Computed values

Crystal & System & Functional & Remark & Result \\
\hline
sinoite (Si$_2$N$_2$O) & hydrogen interstitial ($\mathrm{H_{i}}$), defect charge of +1 & r2SCAN meta-GGA & such values missed their lab check & initial-state N 1s binding-energy shift from the perfect crystal (one atom 1.0 Å from the defect's centre) 3.02 eV; initial-state O 1s binding-energy shift from the perfect crystal (one atom 2.4 Å from the defect's centre) 0.94 eV; initial-state O 1s binding-energy shift from the perfect crystal (one atom 2.5 Å from the defect's centre) 0.92 eV; initial-state O 1s binding-energy shift from the perfect crystal (one atom 2.7 Å from the defect's centre) 0.72 eV; initial-state N 1s binding-energy shift from the perfect crystal (mean over 2 atoms 2.8 Å from the defect's centre) 0.84 eV; initial-state N 1s binding-energy shift from the perfect crystal (one atom 2.9 Å from the defect's centre) 0.67 eV \\
GaN & complex formed by germanium substituting for gallium and a fluorine interstitial ($\mathrm{Ge_{Ga}}$–$\mathrm{F_{i}}$), defect charge of 0 & r2SCAN meta-GGA & such values missed their lab check & initial-state N 1s binding-energy shift from the perfect crystal (mean over 2 atoms 1.9 Å from the defect's centre, the lower in value of 2 sorts there) 0.15 eV; initial-state N 1s binding-energy shift from the perfect crystal (one atom 1.9 Å from the defect's centre, the higher in value of 2 sorts there) 0.21 eV; initial-state N 1s binding-energy shift from the perfect crystal (one atom 2.9 Å from the defect's centre) 0.48 eV; initial-state N 1s binding-energy shift from the perfect crystal (one atom 3.0 Å from the defect's centre, the lower in value of 2 sorts there) -0.40 eV; initial-state N 1s binding-energy shift from the perfect crystal (mean over 2 atoms 3.0 Å from the defect's centre, the higher in value of 2 sorts there) -0.33 eV \\
AlN & complex formed by boron substituting for aluminum and silicon substituting for aluminum ($\mathrm{B_{Al}}$–$\mathrm{Si_{Al}}$), defect charge of +1 & r2SCAN meta-GGA & such values missed their lab check & initial-state N 1s binding-energy shift from the perfect crystal (one atom 3.4 Å from the defect's centre) 1.01 eV \\
β-Si$_3$N$_4$ & complex formed by magnesium substituting for silicon and a hydrogen interstitial ($\mathrm{Mg_{Si}}$–$\mathrm{H_{i}}$), defect charge of -1 & r2SCAN meta-GGA & such values missed their lab check & initial-state N 1s binding-energy shift from the perfect crystal (one atom 2.8 Å from the defect's centre) -2.22 eV; initial-state N 1s binding-energy shift from the perfect crystal (one atom 3.0 Å from the defect's centre) -0.25 eV; initial-state Si 2p binding-energy shift from the perfect crystal (one atom 3.2 Å from the defect's centre) -0.99 eV; initial-state Si 2p binding-energy shift from the perfect crystal (mean over 2 atoms 3.3 Å from the defect's centre) -0.18 eV; initial-state N 1s binding-energy shift from the perfect crystal (one atom 3.3 Å from the defect's centre) -0.25 eV; initial-state Si 2p binding-energy shift from the perfect crystal (one atom 3.4 Å from the defect's centre) -0.96 eV \\
cubic BN & complex formed by carbon substituting for nitrogen and a nitrogen vacancy ($\mathrm{C_{N}}$–$\mathrm{V_{N}}$), defect charge of +2 & r2SCAN meta-GGA & such values missed their lab check & initial-state N 1s binding-energy shift from the perfect crystal (one atom 2.2 Å from the defect's centre) 1.39 eV; initial-state N 1s binding-energy shift from the perfect crystal (mean over 2 atoms 2.8 Å from the defect's centre) 1.69 eV; initial-state N 1s binding-energy shift from the perfect crystal (mean over 4 atoms 3.3 Å from the defect's centre) 1.72 eV; initial-state N 1s binding-energy shift from the perfect crystal (one atom 3.8 Å from the defect's centre) 1.76 eV \\